DFT results

| Compound | Space group | System | Functional | Remark | Result |
|---|---|---|---|---|---|
| CuSiO₃ | Pmma, orthorhombic | +1.5% [010] uniaxial strain | HSE06+D3(BJ) | not the ground state | maximum local spin moment 0.779 Bohr magnetons; ΔE vs. the undeformed cell 2.903 meV atom⁻¹; σ (uniaxial, tension positive) 5.519 GPa |
| Sr2ZnCuAs2 | P-6m2 | - | DFT-r2SCAN | - | theoretical density 5.418 g/cm3; average nearest-neighbor distance 2.700 Å; unit-cell edge length a 4.214 Å; c 9.050 Å; average distance from the Zn site to its 3 nearest neighbors 2.433 Å |
| GaAl3N4 | P3m1 | at 10 GPa | vdW-DF3-opt2 | - | average volume per atom 10.3 Å³/atom |
| Al₃P₂As | Imm2, orthorhombic | +1% (100) biaxial strain | DFT-HSE06 | - | calculated smallest valence-to-conduction band gap at the same k-point 2.217 eV |
| V₃Ta₂WC₆ | P4mm, tetragonal | - | DFT-r2SCAN | - | theoretical density 10.61 g/cm3; average nearest-neighbor distance 2.075 Å; unit-cell edge length a 3.050 Å; c 12.97 Å; average distance from the W site to its 6 nearest neighbors 2.171 Å |
| SnSSe | P3m1 | - | rSCAN | - | calculated smallest valence-to-conduction band gap at the same k-point 1.343 eV |
| In₃Ga₃Sb₂P₄ | Cm, monoclinic | -0.8% (001) biaxial strain | CHGNet 0.3.0+D3(BJ) (machine-learned potential) | - | lowest optical-branch frequency at the BZ center (negative for an imaginary mode) 20.88 cm^-1 |
| AlGaSb₂O₈ | P2, monoclinic | - | r²SCAN+rVV10 | - | average volume per atom 10.2 Å³/atom |
| Ti₄C₃N | P4/mmm, tetragonal | - | PET-MAD-S 1.6 (machine-learned potential) | - | average volume per atom 10.1 Å³/atom |
| InCrO₂ | R-3m, rhombohedral | +1.5% (11-20) biaxial strain | DFT-r2SCAN | doubtful | spin polarisation of the electronic states near the Fermi level 26.00 % |
| CuAg | Pmmn, orthorhombic | - | mBEEF | - | E_form 0.13 eV/atom |
| Ga₂AsN | Cm, monoclinic | - | SOGGA | - | GaN–GaAs mixing energy (P63mc endmembers as reference) 169.0 meV atom⁻¹ |